DFT results

crystal	symmetry	case	method	remark	calculated minimum direct band gap [eV]
Tl2TaNbO6	P4/mmm	+1% uniaxial strain along [110]	GGA-PBEsol	doubtful: the gap is so narrow that the bands may be crossed or inverted	0.032